Calculated properties

wurtzite GaN (P63mc), Al on Ga's site next to interstitial N, charge 0, spin 1/2, about C1 symmetry, nucleus: Ga with 4 N at 1.91 to 1.95 Å, 2.49 Å from the atom with the most spin by HSE06 (remark: the isotropic part lacks core polarization) -> smallest-magnitude principal value of the ⁶⁹Ga hyperfine tensor 149 MHz, gallium-69 hyperfine parameter along the principal axis of second-strongest coupling 152 MHz, gallium-69 hyperfine parameter along the principal axis of strongest coupling 210 MHz
β-Ga2O3 (C2/m), vacancy of Ga, charge 0, spin 1/2, on the Ga site with 4 O at a mean 1.84 Å, about C1 symmetry, nucleus: Ga with 5 O at 1.88 to 2.10 Å, 3.79 Å from the atom with the most spin by HSE06 (remark: this charge is never the stable one; the isotropic part lacks core polarization) -> smallest-magnitude principal value of the ⁶⁹Ga hyperfine tensor -5.99 MHz, gallium-69 hyperfine parameter along the principal axis of second-strongest coupling -8.07 MHz, gallium-69 hyperfine parameter along the principal axis of strongest coupling -8.25 MHz
InGaZnO4 (P2/m), Zn on Ga's site next to Zn on Ga's site, Ga and Zn ordered in rows, charge +1, spin 3/2, about Cs symmetry, nucleus: Ga with 5 O at 1.84 to 2.15 Å, 3.97 Å from the atom with the most spin, mean of 2 alike by HSE06 (remark: the isotropic part lacks core polarization) -> smallest-magnitude principal value of the ⁶⁹Ga hyperfine tensor -22.0 MHz, gallium-69 hyperfine parameter along the principal axis of second-strongest coupling -22.9 MHz, gallium-69 hyperfine parameter along the principal axis of strongest coupling -23.4 MHz